monoclinic AlB2Ga2P5 (Cm) / MACE-MPA-0 (machine-learned potential) / Hill shear modulus: 45.92 GPa / Young's modulus (Voigt–Reuss–Hill average): 117.3 GPa / Poisson's ratio ν_H in the Hill approximation: 0.277 / empirically predicted hardness H_V: 6.935 GPa / longitudinal wave velocity of the polycrystalline aggregate: 6.614 km/s / isotropic aggregate V_S: 3.675 km/s